| Formula | Symmetry | Case | Theory | Remark | Surface energy [J/m2] |
|---|---|---|---|---|---|
| tetragonal LiZnPS4 (1 0 0) | I-4, #82 | 11.4 Å film | PET-OMat-S (machine-learned potential) | - | 0.23 |
| CaC2-II | C2/c | (010) surface, 6.1 Å film | LDA | doubtful: it includes the strain energy of another functional's geometry | 1.14 |
| hexagonal MoSiC2 (11-20) | P6_3mc, #186 | 6.1 Å film | r2SCAN | - | 1.93 |
| CdAs2O6 | P-31m | (11-20) surface, 9.8 Å film | PET-MAD-S 1.6 (machine-learned potential) | - | 1.19 |
| trigonal LiGaS2 (10-10) | P-3m1, #164 | 15.3 Å film | PW91 | doubtful: it includes the strain energy of another functional's geometry | 0.36 |
| monoclinic RuRh (0 0 1) | C2/m, #12 | 16.5 Å film | PBEsol | - | 2.96 |
| InAlN2 | Pmc21 | (010) surface, 17.3 Å film | RPBE | doubtful: it includes the strain energy of another functional's geometry | 1.33 |
| rhombohedral La2CoNi (11-20) | R3m, #160 | 4.0 Å film | PET-OMat-S (machine-learned potential) | doubtful: the cell's symmetry or starting geometry may have kept it from a lower structure | 0.93 |
| tetragonal AgCoAl (1 0 0) | I4mm, #107 | 7.2 Å film | r2SCAN | - | 2.02 |
| Sc2InN3 | P-3m1 | (10-10) surface, 5.6 Å film | r2SCAN | doubtful: it includes the strain energy of another functional's geometry | 2.99 |
| W2MoGe2Si4 | Fmm2 | (100) surface, 4.6 Å film | PBEsol | - | 2.16 |
| NiAs-type NiTe | P63/mmc | (11-20) surface, 4.0 Å film | PBEsol | - | 0.50 |